When tetragonal Hf2Au intermetallic (No. 139) is calculated with r2SCAN, the density is 15.11 g/cm³, the energy above competing phases is -70 meV/atom, the cohesive energy is 5.84 eV/atom and the states at Fermi level is 0.28 per eV per atom.
When triclinic rubidium silver niobium sulfide RbAg2NbS4 (No. 1) is calculated with r²SCAN+rVV10, the density is 3.96 g/cm³ and the cohesive energy is 4.11 eV/atom.
We ran r2SCAN on cubic uranium bismuth nitride U3BiN (No. 221) and found that its density is 13.57 g/cm³, its cohesive energy is 5.26 eV/atom and its states at Fermi level is 1.708 per eV per atom.
We ran PBE on half-Heusler ScAuSn (F-43m) and found that its density is 8.67 g/cm³, its energy above competing phases is -121 meV/atom and its cohesive energy is 4.22 eV/atom.
When cubic TiSBr (No. 216) is calculated with r²SCAN+rVV10, the density is 4.07 g/cm³ and the cohesive energy is 4.70 eV/atom.
When monoclinic samarium manganese titanium oxide Sm2MnTiO6 (No. 14) is calculated with HSE06, the density is 6.86 g/cm³ and the energy above competing phases is 16 meV/atom.
When Rb2TiI4Cl2 (I4/mmm) is calculated with r2SCAN, the density is 3.88 g/cm³, the energy above competing phases is 6 meV/atom and the cohesive energy is 3.08 eV/atom.
When rhombohedral iron cobalt nickel hydride Fe6Co6Ni4H5 (No. 160) is calculated with r2SCAN, the density is 8.22 g/cm³, the energy above competing phases is 149 meV/atom, the cohesive energy is 4.11 eV/atom and the states at Fermi level is 0.53 per eV per atom.
When tetragonal iron beryllium silicide Fe7Be5Si7 (No. 107) is calculated with r2SCAN, the density is 5.73 g/cm³, the cohesive energy is 4.69 eV/atom and the states at Fermi level is 0.146 per eV per atom.
We ran r2SCAN on CaAuGe (P-6m2) and found that its density is 8.10 g/cm³, its energy above competing phases is 31 meV/atom, its cohesive energy is 3.89 eV/atom and its states at Fermi level is 0.29 per eV per atom.
We ran r2SCAN on trigonal strontium manganese iridium oxide SrMnIrO6 (No. 149) and found that its density is 5.98 g/cm³, its energy above competing phases is -20 meV/atom and its cohesive energy is 5.04 eV/atom.
When RbAuSe2 (P4/mbm) is calculated with r²SCAN+rVV10, the density is 6.32 g/cm³, the energy above competing phases is -52 meV/atom and the cohesive energy is 3.18 eV/atom.